{"formula": "LaKSiS4", "sg": "#4", "xc": "r2SCAN and r2SCAN+rVV10", "largest Pockels coefficient [pm/V]": 2.43, "largest n3r [pm/V]": 24.7, "largest n3r over the permittivity along the field [pm/V]": 1.51}
{"formula": "double perovskite IrNd2NaO6", "case": "for T = 300 K", "xc": "DFT (r2SCAN)", "lattice thermal conductivity within one 100 nm grain (a) [W/(m K)]": 2.1, "lattice thermal conductivity within one 100 nm grain (b) [W/(m K)]": 2.4, "lattice thermal conductivity within one 100 nm grain (c) [W/(m K)]": 2.1}